compound & space group & method & result \\
\hline
CuScSnTe2Se & Cmcm & r2SCAN meta-GGA & zz component of the Cu electric-field-gradient tensor in its principal axis system -0.77 ×10²¹ V/m²; EFG asymmetry (Cu) 0.65; absolute value of eQV_zz/h at the copper nucleus 4.10 MHz; Cu NQR frequency ν_NQR (highest line) 2.19 MHz; zz component of the Sc electric-field-gradient tensor in its principal axis system -1.15 ×10²¹ V/m²; EFG asymmetry (Sc) 0.05 \\
hafnium oxide (Hf3O) & P6_322 & r2SCAN meta-GGA & zz component of the Hf electric-field-gradient tensor in its principal axis system 6.94 ×10²¹ V/m²; EFG asymmetry (Hf) 0.62; absolute value of eQV_zz/h at the hafnium nucleus 566 MHz; Hf NQR frequency ν_NQR (highest line) 116 MHz; zz component of the O electric-field-gradient tensor in its principal axis system -0.58 ×10²¹ V/m²; EFG asymmetry (O) 0.00 \\
K2ZnI4 (potassium tetraiodozincate) & P2_1 & r2SCAN+rVV10 & zz component of the Zn electric-field-gradient tensor in its principal axis system 0.58 ×10²¹ V/m²; EFG asymmetry (Zn) 0.70; absolute value of eQV_zz/h at the zinc nucleus 1.71 MHz; Zn NQR frequency ν_NQR (highest line) 0.475 MHz \\
sodium scandium neptunium selenide (Na3ScNp2Se6) & C2/m & r2SCAN+rVV10 & zz component of the Sc electric-field-gradient tensor in its principal axis system -0.27 ×10²¹ V/m²; EFG asymmetry (Sc) 0.49; absolute value of eQV_zz/h at the scandium nucleus 1.42 MHz; Sc NQR frequency ν_NQR (highest line) 0.296 MHz \\
La-Mg-Pt-Zn compound La2MgPt3Zn4 & P-4m2 & r2SCAN meta-GGA & zz component of the La electric-field-gradient tensor in its principal axis system 4.69 ×10²¹ V/m²; EFG asymmetry (La) 0.05; absolute value of eQV_zz/h at the lanthanum nucleus 23.4 MHz; La NQR frequency ν_NQR (highest line) 5.01 MHz; zz component of the Mg electric-field-gradient tensor in its principal axis system 0.10 ×10²¹ V/m²; EFG asymmetry (Mg) 0.00 \\
LaAg5Cl8 & I-4 & r2SCAN meta-GGA & zz component of the La electric-field-gradient tensor in its principal axis system 8.37 ×10²¹ V/m²; EFG asymmetry (La) 0.00; absolute value of eQV_zz/h at the lanthanum nucleus 41.7 MHz; La NQR frequency ν_NQR (highest line) 8.94 MHz \\
NbRh5Zn4 & P4/mmm & r2SCAN meta-GGA & zz component of the Nb electric-field-gradient tensor in its principal axis system 5.11 ×10²¹ V/m²; EFG asymmetry (Nb) 0.00; absolute value of eQV_zz/h at the niobium nucleus 39.5 MHz; Nb NQR frequency ν_NQR (highest line) 6.59 MHz \\
InLa6Ge2S14 & P3 & r2SCAN meta-GGA & zz component of the In electric-field-gradient tensor in its principal axis system 1.48 ×10²¹ V/m²; EFG asymmetry (In) 0.00; absolute value of eQV_zz/h at the indium nucleus 27.6 MHz; In NQR frequency ν_NQR (highest line) 4.61 MHz \\
Sc-Fe-Ga compound ScFeGa & Imma & r2SCAN meta-GGA & zz component of the Ga electric-field-gradient tensor in its principal axis system 6.57 ×10²¹ V/m²; EFG asymmetry (Ga) 0.42; absolute value of eQV_zz/h at the gallium nucleus 27.2 MHz; Ga NQR frequency ν_NQR (highest line) 14.0 MHz \\
NiCuZn & C2/c & r2SCAN meta-GGA & zz component of the Ni electric-field-gradient tensor in its principal axis system -2.05 ×10²¹ V/m²; EFG asymmetry (Ni) 0.42; absolute value of eQV_zz/h at the nickel nucleus 8.02 MHz; Ni NQR frequency ν_NQR (highest line) 4.13 MHz; zz component of the Cu electric-field-gradient tensor in its principal axis system 1.65 ×10²¹ V/m²; EFG asymmetry (Cu) 0.41 \\
PtSeS & R-3m & r2SCAN+rVV10 & zz component of the Se electric-field-gradient tensor in its principal axis system -8.54 ×10²¹ V/m²; EFG asymmetry (Se) 0.00; zz component of the S electric-field-gradient tensor in its principal axis system -6.08 ×10²¹ V/m²; EFG asymmetry (S) 0.00; absolute value of eQV_zz/h at the sulfur nucleus 10.2 MHz; S NQR frequency ν_NQR (highest line) 5.10 MHz \\
Zr6BBi2 & P-62m & r2SCAN meta-GGA & zz component of the B electric-field-gradient tensor in its principal axis system -0.85 ×10²¹ V/m²; EFG asymmetry (B) 0.00; absolute value of eQV_zz/h at the boron nucleus 0.837 MHz; B NQR frequency ν_NQR (highest line) 0.419 MHz; zz component of the Bi electric-field-gradient tensor in its principal axis system 1.72 ×10²¹ V/m²; EFG asymmetry (Bi) 0.00 \\
Mo-Co-Ga compound MoCo5Ga4 & P4/mmm & r2SCAN meta-GGA & zz component of the Mo electric-field-gradient tensor in its principal axis system 4.84 ×10²¹ V/m²; EFG asymmetry (Mo) 0.00; absolute value of eQV_zz/h at the molybdenum nucleus 2.57 MHz; Mo NQR frequency ν_NQR (highest line) 0.772 MHz \\
Pd-Au-Sn compound PdAu2Sn6 & C2/m & r2SCAN meta-GGA & zz component of the Pd electric-field-gradient tensor in its principal axis system -4.15 ×10²¹ V/m²; EFG asymmetry (Pd) 0.20; absolute value of eQV_zz/h at the palladium nucleus 66.2 MHz; Pd NQR frequency ν_NQR (highest line) 19.7 MHz \\
hafnium nickel tin antimonide (Hf10NiSnSb4) & I422 & r2SCAN meta-GGA & zz component of the Ni electric-field-gradient tensor in its principal axis system 4.91 ×10²¹ V/m²; EFG asymmetry (Ni) 0.00; absolute value of eQV_zz/h at the nickel nucleus 19.2 MHz; Ni NQR frequency ν_NQR (highest line) 9.62 MHz; zz component of the Sn electric-field-gradient tensor in its principal axis system 7.93 ×10²¹ V/m²; EFG asymmetry (Sn) 0.00 \\
Mg-Ru-Sn compound MgRu2Sn2 & P4/mbm & r2SCAN meta-GGA & zz component of the Mg electric-field-gradient tensor in its principal axis system 3.33 ×10²¹ V/m²; EFG asymmetry (Mg) 0.00; absolute value of eQV_zz/h at the magnesium nucleus 16.0 MHz; Mg NQR frequency ν_NQR (highest line) 4.81 MHz; zz component of the Ru electric-field-gradient tensor in its principal axis system -2.35 ×10²¹ V/m²; EFG asymmetry (Ru) 0.66 \\